r²SCAN predicts that a neutral Sb antisite on the Ge site in tetragonal Ti<sub>5</sub>Ge<sub>2</sub>Sb [I4/mcm, no. 140] (32-atom cell) has a density of states within about 0.4 eV of the Fermi level of 0.884 states/eV per atom.
HSE predicts that a neutral Mg antisite on the Zn site (14-fold site) in triclinic MgCu<sub>3</sub>Zn<sub>9</sub> [P-1, no. 2] (26-atom cell) has a density of states within about 0.4 eV of the Fermi level of 0.238 states/eV per atom.
r2SCAN+rVV10 predicts that a substitutional La impurity at the Ti site (14-fold site) in cubic Ti<sub>2</sub>Ni [Fd-3m, no. 227] (1 in 16) has a density of states within about 0.4 eV of the Fermi level of 1.350 states/eV per atom.
r2SCAN+SOC predicts that a neutral S antisite on the Al site in orthorhombic Zr<sub>3</sub>AlS [Cmcm, no. 63] (30-atom cell) has a density of states within about 0.4 eV of the Fermi level of 0.570 states/eV per atom.